According to r2SCAN meta-GGA, Sc3MgRu2 (P4/mmm) (remark: without LO-TO splitting) has a top zone-centre optical mode of 315 cm⁻¹.
At the r2SCAN meta-GGA level, Pb2TmSbO6 (C2/m) (remark: has imaginary modes; without LO-TO splitting) shows a top zone-centre optical mode of 751 cm⁻¹.
According to r2SCAN+rVV10, InNF (C2/m) (remark: has imaginary modes; without LO-TO splitting) has a top zone-centre optical mode of 2388 cm⁻¹.
At the PBEsol+U level, CuRuF6 (P-1) (remark: without LO-TO splitting) shows a top zone-centre optical mode of 627 cm⁻¹.
At the r2SCAN meta-GGA level, BaMg3(P2O7)2 (P21/c) (remark: without LO-TO splitting) shows a top zone-centre optical mode of 1233 cm⁻¹.
At the r2SCAN+rVV10 level, GeS (germanium monosulfide) (P4/nmm) (remark: has imaginary modes; without LO-TO splitting) shows a top zone-centre optical mode of 260 cm⁻¹.
At the r2SCAN+U level, Sr6MnO8 (Fm-3m) (remark: without LO-TO splitting) shows a top zone-centre optical mode of 477 cm⁻¹.
According to r2SCAN meta-GGA, monoclinic 6H-perovskite Ba3CaIr2O9 (remark: without LO-TO splitting) has a top zone-centre optical mode of 781 cm⁻¹.